RPBE gives an isolated Ir adatom on strained Cu(111) (in-plane ε_xx = ε_yy = −3%) (remark: the same calculation in r2SCAN+rVV10 missed its lab check on metal adatoms) an adsorption energy referenced to the isolated gas-phase atom (negative if bound) of -3.566 eV.

detailed balance with unit sticking on optB88-vdW//rev-vdW-DF2 predicts that BHCl2_ads on ruthenium (0001) (remark: the same calculation in rev-vdW-DF2 missed its lab check on binding energies) has a common logarithm of the desorption rate coefficient k_des in s⁻¹ at 200 °C of -3.8, a common logarithm of the desorption rate coefficient k_des in s⁻¹ at 300 °C of -0.2 and a common logarithm of the desorption rate coefficient k_des in s⁻¹ at 400 °C of 2.3.

PBEsol gives the band of the antisymmetric C-H stretch of CH3 bonded to O (4 modes per cell) at the reacting site after the step O-H* + SiPh(OMe)3 → O-SiPh(OMe)2* + MeOH on amorphous SiO2 surface carrying 4.1 × 10¹⁴ OH/cm² (lateral cell size 1.5 nm²) (remark: not checked against measurements; one small patch, and a learned potential made the glass; the product may have lower forms; rough, from few k-points) an infrared intensity per cell, sum of the two in-plane polarizations of 42 km/mol.

r2SCAN+rVV10 gives HCl-treated Al2O3(0001) (alpha phase, bare before treatment, 10.2 molecules adsorbed per nm²) (lateral cell area of 1.37 nm²) (remark: a rebuilt layer, which a real surface needn't reach) a q_H from Bader charge analysis, averaged over added H with 1 O in the first coordination shell of 0.62 e and an average H–O distance for added H with 1 bonded O neighbours of 0.973 Å.

ωB97M-V//r2SCAN+rVV10 gives Ti(OiPr)4 adsorbed on bare monoclinic ZrO2(-111) (coverage 0.56 × 10¹⁴ cm⁻², molecular state) (remark: not checked against measurements; at best metastable, as a reacted form is lower in r2SCAN+rVV10) an energy of adsorption, negative when adsorption is favorable of -4.00 eV.

HSE06-D3(BJ)//r2SCAN+rVV10 predicts that the reaction N2(g) → N2* (addition to dangling bonds; one N atom bonds to each site) at an atom of a step's edge and the lower terrace's nearest (bare C and bare Si) on otherwise H-covered 4H-SiC(0001) with bilayer steps (2.62 nm² cell) (remark: not checked against measurements) has a reaction energy relative to the separated reactants of -0.55 eV.

CCSD(T)//ωB97X-D3(BJ) gives dissociative electron attachment to gas-phase GeH(NH2)3 producing GeH(NH2)2⁻ and NH2 (remark: not checked against measurements) a thermodynamic energy threshold E_thr at 0 K of 2.33 eV.

r2SCAN+rVV10 predicts that Zr(NMe2)4 adsorbed on Si(110), with one H on each top Si atom (coverage 0.80 × 10¹⁴ cm⁻², molecular state) has a surface preparation energy (distortion to the adsorption geometry) of 0.01 eV, an E(adsorbate in adsorbed geometry) − E(relaxed free adsorbate) of 0.10 eV, an interaction energy between the distorted adsorbate and distorted surface of -0.68 eV and a nonlocal correlation contribution to the adsorption energy (dispersion) of -0.51 eV.

unimolecular rate theory on r2SCAN-D4//PBE0-D3(BJ) predicts that gaseous Al(N(CH3)2)2(MeCp) (10 Pa in N2 diluent (100 Pa)) (remark: the same calculation in ωB97M-V missed its lab check on main-group rates) has a log10 of an upper bound on the total one-step unimolecular decomposition rate in s⁻¹ at 100 °C of -9.8, a log10 of an upper bound on the total one-step unimolecular decomposition rate in s⁻¹ at 200 °C of -4.9, a log10 of an upper bound on the total one-step unimolecular decomposition rate in s⁻¹ at 300 °C of -1.4, a log10 of an upper bound on the total one-step unimolecular decomposition rate in s⁻¹ at 400 °C of 1.4 and a lower bound on the temperature at which the total one-step unimolecular decomposition rate reaches 0.01 s⁻¹ of 280 °C.

r2SCAN gives an O atom (bonded to 2 In and 1 Ga; to 2 In and 2 Ga without the defect; 3.07 Å from the defect) at an O vacancy holding one H (charge +1; as H on metal; the missing O was bonded to 1 In, 1 Ga and 2 Zn; nearest metals Zn at 1.7 Å, Zn at 1.8 Å, Ga at 2.1 Å, In at 3.0 Å and Zn at 3.2 Å) in InGaZnO4 (amorphous, quench rate = 3 K/ps) (remark: not checked against measurements; a learned potential made the glass; includes a lasting rearrangement of the glass; without the cell's charged background, about 0.2 eV higher per unit of positive charge; with the core hole its sign may differ) an initial-state O 1s binding energy relative to the average for oxygen in the defect-free film of -0.40 eV and an O 1s binding energy shift in the initial-state approximation, relative to the same atom without the defect of -0.14 eV.

r2SCAN+rVV10 predicts that the reaction Cl* + H* → HCl(g) (recombinative desorption) at neighbouring atoms of two dimers in one row (Si-Cl and Si-H) on otherwise clean Si0.75Ge0.25(001)-2×1 (2.41 nm² cell) (remark: not checked against measurements; one random arrangement of the alloy) has a reaction energy with products at infinite separation of 2.68 eV.

HSE06 on r2SCAN geometries gives an O atom (bonded to 4 In; 3.31 Å from the defect) at an O vacancy holding two H (charge 0; as two H on metals; the missing O was bonded to 1 In and 3 Zn; nearest metals Zn at 1.9 Å, Zn at 1.9 Å, In at 2.1 Å, Zn at 2.2 Å and In at 3.6 Å) in amorphous In-Ga-Zn oxide (In:Ga:Zn = 5:1:6) (remark: such values missed their lab check; a learned potential made the glass) a ¹⁷O NMR quadrupolar coupling parameter C_Q of 2.24 MHz.

scalar-relativistic r2SCAN gives an isolated neutral Zr–Ba atom pair (minimum-energy electronic state among those found) a highest occupied molecular orbital energy at a separation of 1.4 Å of -3.82 eV, a highest occupied molecular orbital energy at a separation of 1.5 Å of -3.76 eV, a highest occupied molecular orbital energy at a separation of 1.6 Å of -3.29 eV, a highest occupied molecular orbital energy at a separation of 1.8 Å of -2.68 eV, a highest occupied molecular orbital energy at a separation of 2 Å of -2.45 eV and a highest occupied molecular orbital energy at a separation of 2.2 Å of -2.66 eV.

HSE06 (relaxed in HSE06) predicts that an O vacancy holding one H in amorphous In-Ga oxide (In:Ga = 1:2) (remark: a learned potential made the glass; not checked against measurements; the RPA puts such levels lower in energy; some of its traps are shallow in r2SCAN, and may ionise in a larger cell) has a spread (1σ) of the +1/-1 defect transition level over sites of 0.29 eV and a σ of ε(+1/-1) over sites, after any downhill hop at each charge of 0.27 eV.

PBEsol predicts that anatase TiO2 with 1 Gd for Ti and 1 Ta for Ti in 8 formula units (lowest arrangement found, stress-free, space group P1, the ideal anatase cell's axes a ≤ b) (remark: not checked against measurements; includes local shifts around the defects) has an average Ti polar off-centering along a of 0.011 Å, an average Ti polar off-centering along b of 0.020 Å and a polar displacement parallel to c averaged over titanium sites of 0.062 Å.

r2SCAN+rVV10//rev-vdW-DF2 predicts that CCHCH(C)O adsorbed on Ir(211) (remark: the same calculation in rev-vdW-DF2 missed its lab check) has an E_form (ref. CH4(g), H2O(g), H2(g)) of 4.83 eV.

scalar-relativistic ωB97M-V predicts that an isolated pair of neutral Si and Ni atoms (lowest electronic state found, relative to the separate atoms) (remark: not checked against measurements) has a two-body interaction energy at 1.1 Å separation of 31.20 eV, a two-body interaction energy at 1.2 Å separation of 18.77 eV, a two-body interaction energy at 1.3 Å separation of 10.88 eV, a two-body interaction energy at 1.4 Å separation of 5.655 eV, a two-body interaction energy at 1.5 Å separation of 2.273 eV and a two-body interaction energy at 1.6 Å separation of 0.125 eV.

r2SCAN+rVV10 gives silicon-doped wurtzite Al0.75Sc0.25N (6.25% of the cation sites) with 2.08% compensating cation vacancies ((0001) monodomain film, in-plane biaxial strain +2%, a single quasi-random Al32Sc12Si3N48 configuration) a clamped-ion piezoelectric stress constant e33 of -0.36 C m⁻², an e33^int of 3.21 C m⁻² and a clamped-ion elastic modulus C33 of 371 GPa.

rev-vdW-DF2 gives CCO_ads on rhodium (211) a net charge of the adsorbed species by Bader analysis of -0.56 e, a Δφ on adsorption at 1.07 nm² per adsorbate of 0.44 eV and a highest adsorbate normal-mode frequency (harmonic approximation) of 1606 cm^-1.

dielectric-dependent range-separated hybrid r2SCAN gives Ge_Te defect in a free-standing 2H-MoTe2 monolayer (remark: the defect holds the carrier little better than the perfect sheet does; such values missed their lab check) a transition level ε(1−/2−) measured from the VBM of 2.04 eV, a transition level ε(1−/2−) measured down from the CBM of -0.13 eV and a (-1/-2) transition level referenced to vacuum of -3.36 eV.

r2SCAN gives Ag (fcc) sigma-9 (221)[1-10] symmetric tilt boundary containing Ga (solute at the Ag site with the most free volume, 1 atom per 0.76 nm²) (remark: this method missed its lab check) a solute segregation energy, referenced to a substitutional site in bulk Ag (negative values favour segregation) of -0.08 eV.

B3LYP-D4/C-PCM predicts that the first transition state in the aqueous cleavage of the In-O bond of In(OH)2(H2O)-OZn(OH)(H2O)2 (a cluster model of an oxide of In, Ga, Zn or Sn, such as IGZO or ITO) by HF (3 further explicit waters, etchant at 1 mol/L, a path on which the metal first binds the new group; at this point: In-F forms) has an In(central)–O(leaving) bond length of 2.160 Å, an imag. freq. (abs. value) of 86 cm^-1, an incipient In–F bond length of 2.938 Å and an entering group–reaction centre–leaving group angle of 75 deg.

ωB97M-V//ωB97X-D3(BJ) predicts that the gas-phase dissociative electron attachment e⁻ + FeO(OH)2 → FeO(OH) + OH⁻ (remark: not checked against measurements; the double hybrid and the other functionals disagree; a ground state's spin is unsure) has a thermodynamic energy threshold E_thr at 0 K of 1.09 eV.

B2GP-PLYP-D3(BJ)//ωB97X-D3(BJ) predicts that the gas-phase dissociative electron attachment e⁻ + AuMe(C2H4) → Au(C2H4)⁻ (as loosely held pieces) + CH3 (remark: not checked against measurements) has a thermodynamic energy threshold E_thr at 0 K of 1.49 eV.

ωB97X-D3(BJ) predicts that gaseous SnMeF⁺ (doublet, cation of: fluoro(methyl)tin) has a zero-point energy E_ZP of 0.983 eV, a lowest vibrational frequency in the harmonic approximation of 63 cm^-1 and a highest ν_harm of 3248 cm^-1.

DD-RSH-CAM + a hydrogenic model with r2SCAN's band mass predicts that Hf on Cd's site in wurtzite CdSe (P63mc) (remark: spin-orbit coupling matters here, and is left out; less sure for a partly filled d or f shell) has a transition level ε(2+/1+) measured from the VBM of 2.04 eV, a transition level ε(2+/1+) measured down from the CBM of 0.07 eV, a transition level ε(1+/0) measured from the VBM of 2.09 eV and a transition level ε(1+/0) measured down from the CBM of 0.02 eV.

HSE06 predicts that Cl adatom on a freestanding 1T-phase HfSe2 monolayer (remark: a carrier spreads over the cell; such sites, shapes and spins missed their lab check) has a μ_spin, net, at charge 0 of 1 μ_B, a nearest-neighbour Cl–Hf distance in charge state 0 of 2.42 Å, a vertical height of Cl above the outermost atomic layer of the monolayer, charge state 0 of 1.72 Å and an atomic charge of Cl by Bader partitioning, total charge 0 of -0.62 e.

r2SCAN gives H_i defect in amorphous Ga-Zn oxide, cation ratio Ga:Zn = 1:5 (mean value over the sites) (remark: a learned potential made the glass; not checked against measurements; the RPA puts such levels lower in energy) an E_CBM − ε(+1/-1) (hydride only for q = -1) of -0.74 eV.

r2SCAN+rVV10 gives the reaction MoO2Cl2 → MoO2Cl* + Cl* on NiAl (110), bare (lateral cell area: 0.92 nm²) (remark: not checked against measurements) a reaction energy with the products still adsorbed, referenced to the separated reactants of -2.76 eV.

HSE06 gives a C vacancy near the interface of SiO2 on 4H-SiC(11-20) (5.3 Å into the 4H-SiC from interface 2, at a site bonded to 4 Si, Fermi level at the VBM of 4H-SiC, against graphite) (remark: one site in one model; not checked against measurements) a formation energy of the defect with charge q = +2 of 1.61 eV, a formation energy of the defect with charge q = +1 of 3.15 eV, a formation energy of the defect with charge q = 0 of 4.75 eV, a formation energy of the defect with charge q = -1 of 7.56 eV and a formation energy of the defect with charge q = -2 of 10.34 eV.

r2SCAN+rVV10//rev-vdW-DF2 predicts that the reaction CH4* → CH3* + H* on Si-terminated IrSi(011) (axes b < a < c) (remark: not checked against measurements) has a Δ_rE for separately adsorbed species of -0.71 eV.

HSE06-D3(BJ)//r2SCAN+rVV10 predicts that the reaction benzotriazole → C6H4N3* + H* (by N-H scission) on non-crystalline HfO2 with 6.7 surface OH groups per square nanometer (lateral cell area: 1.19 nm²) (remark: r2SCAN+rVV10 missed its lab check on barriers; one patch of a glass that a learned potential made) has an activation energy from the adsorbed state of 0.18 eV and an energy of the transition state with respect to the separated reactants of -1.53 eV.